Computed values

- low-cristobalite SiO2 (101) facet terminated by single silanols at 4.9/nm², surface O atom (bonded to Si, and to Mo of the adsorbate; 0.3 Å below the adsorbate-free surface's top heavy atom) beside the adsorbed product of the step O-MoCl2(OH)2* + H2O → O-MoCl(OH)3* + HCl (earlier: MoCl5 binds at O-H and loses Cl as HCl, then H2O replaces the grafted group's Cl with OH, releasing HCl (twice)), surface concentration Γ = 0.61 nm⁻²: r2SCAN+rVV10 (remark: the product may have lower forms) bond length d(O-Si) 1.60 Å, d(O–Mo_ads) 1.96 Å